Calculated properties

B3 AlP, Y<sub>Al</sub> center, μ<sub>i</sub> = μ<sub>i</sub>(pure element) for every species by rev-vdW-DF2 with HSE06 band edges (remark: not checked against measurements) -> formation energy with Fermi level in mid gap 0.29 eV, most stable charge with Fermi level in mid gap 0.00 e
zinc-blende InP (F-43m), As on In's site, with the pure elements as reservoirs by r2SCAN+rVV10 with HSE06 band edges (remark: not checked against measurements) -> formation energy with Fermi level in mid gap 2.23 eV, most stable charge with Fermi level in mid gap 1 e
wurtzite GaN (P63mc), La on Ga's site, with the pure elements as reservoirs by r2SCAN with HSE06 band edges (remark: not converged with the cell's size; not checked against measurements) -> formation energy with Fermi level in mid gap 0.54 eV, most stable charge with Fermi level in mid gap 0.00 e
ZnO, Hf<sub>Zn</sub> center, μ<sub>i</sub> = μ<sub>i</sub>(pure element) for every species by rev-vdW-DF2 with HSE06 band edges (remark: not checked against measurements) -> formation energy with Fermi level in mid gap -5.31 eV, most stable charge with Fermi level in mid gap 2 e
GaSb, Mg<sub>i</sub> center, μ<sub>i</sub> = μ<sub>i</sub>(pure element) for every species by rev-vdW-DF2 with HSE06 band edges (remark: an unsure finite-size correction; a lower state may be missing; not checked against measurements) -> formation energy with Fermi level in mid gap 1.14 eV, most stable charge with Fermi level in mid gap 2 e
alpha-As<sub>2</sub>Te<sub>3</sub>, Ge<sub>As</sub> center, Wyckoff position 4i, 6-fold coordinated by Te at 2.87 Å on average, Δμ<sub>i</sub> = 0 for all elements (elemental references) by hybrid DFT (HSE06) (remark: not checked against measurements) -> formation energy with Fermi level in mid gap -0.01 eV, most stable charge with Fermi level in mid gap -1 e, formation energy with Fermi level at valence band top (charge +1) 0.02 eV, formation energy with Fermi level at valence band top (charge 0) 0.19 eV, formation energy with Fermi level at valence band top (charge -1) 0.38 eV
rutile SnO<sub>2</sub> (P4<sub>2</sub>/mnm, tetragonal), Sb<sub>Sn</sub> center, μ<sub>i</sub> = μ<sub>i</sub>(pure element) for every species by rev-vdW-DF2 with HSE06 band edges (remark: not checked against measurements) -> formation energy with Fermi level in mid gap -0.20 eV, most stable charge with Fermi level in mid gap 1 e
As2Se3 (C2/m), N on Se's site, on the 4i site with 3 As neighbours at a mean 2.59 Å, with the pure elements as reservoirs by rev-vdW-DF2 with HSE06 band edges (remark: not checked against measurements) -> formation energy with Fermi level in mid gap 1.93 eV, most stable charge with Fermi level in mid gap -1 e
Ge, I<sub>Ge</sub> center, μ<sub>i</sub> = μ<sub>i</sub>(pure element) for every species by hybrid DFT (HSE06) (remark: an unsure finite-size correction; not checked against measurements) -> formation energy with Fermi level in mid gap 3.58 eV, most stable charge with Fermi level in mid gap 1 e, formation energy with Fermi level at valence band top (charge +2) 2.92 eV, formation energy with Fermi level at valence band top (charge +1) 3.20 eV, formation energy with Fermi level at valence band top (charge 0) 3.79 eV
Ge4Se3S (P-1), C on S's site, an ordered alloy, with the pure elements as reservoirs by r2SCAN+rVV10 with HSE06 band edges (remark: not checked against measurements) -> formation energy with Fermi level in mid gap 3.22 eV, most stable charge with Fermi level in mid gap -2 e
tungstenite (WS<sub>2</sub>) (P6<sub>3</sub>/mmc, hexagonal), P<sub>S</sub> center, μ<sub>i</sub> = μ<sub>i</sub>(pure element) for every species by r2SCAN+rVV10 with HSE06 band edges (remark: not checked against measurements) -> formation energy with Fermi level in mid gap 1.23 eV, most stable charge with Fermi level in mid gap -1 e
rhombohedral ZnInGaO<sub>4</sub> (R3m, rhombohedral), Ag<sub>Ga</sub> center, μ<sub>i</sub> = μ<sub>i</sub>(pure element) for every species by rev-vdW-DF2 with HSE06 band edges (remark: not checked against measurements) -> formation energy with Fermi level in mid gap 5.47 eV, most stable charge with Fermi level in mid gap 0.00 e